We ran HISS on a regular Si-Si bond with added H and OH near the interface of SiO2 on Si(001) (model 2) (1.9 Å into the Si from interface 1) (remark: one site in one model; a lower structure may be missing; not checked against measurements) and found that its binding energy (positive if bound) relative to a free H atom and a free OH radical (charge 0 before and after) is 6.06 eV, its binding energy (positive if bound) relative to a free H atom and a free OH radical (Fermi level at the VBM of Si) is 6.06 eV, its binding energy (positive if bound) relative to a free H atom and a free OH radical (Fermi level at mid-gap of Si) is 6.06 eV and its binding energy (positive if bound) relative to a free H atom and a free OH radical (Fermi level at the CBM of Si) is 6.06 eV. We ran HISS on an O vacancy with added H and OH near the interface of HfO2/SiO2 on Si0.75Ge0.25(001) strained to Si (0.1 Å into the amorphous SiO2 from interface 1, the upper (001) face of Si0.75Ge0.25 against SiO2) (remark: one site in one model; a lower structure may be missing; not checked against measurements) and found that its binding energy (positive if bound) relative to a free H atom and a free OH radical (charge 0 before and after) is 6.15 eV, its binding energy (positive if bound) relative to a free H atom and a free OH radical (Fermi level at the VBM of Si0.75Ge0.25) is 6.15 eV, its binding energy (positive if bound) relative to a free H atom and a free OH radical (Fermi level at mid-gap of Si0.75Ge0.25) is 6.15 eV and its binding energy (positive if bound) relative to a free H atom and a free OH radical (Fermi level at the CBM of Si0.75Ge0.25) is 6.15 eV. We ran DFT (r2SCAN) on an O vacancy with added H and OH near the interface of amorphous SiO2 on amorphous InGaZnO4 (model 2) (5.7 Å into the amorphous SiO2 from interface 1) (remark: one site in one model; a lower structure may be missing; not checked against measurements) and found that its binding energy (positive if bound) relative to a free H atom and a free OH radical (charge 0 before and after) is 7.15 eV, its binding energy (positive if bound) relative to a free H atom and a free OH radical (Fermi level at the VBM of amorphous InGaZnO4) is 5.59 eV, its binding energy (positive if bound) relative to a free H atom and a free OH radical (Fermi level at mid-gap of amorphous InGaZnO4) is 7.10 eV and its binding energy (positive if bound) relative to a free H atom and a free OH radical (Fermi level at the CBM of amorphous InGaZnO4) is 7.15 eV.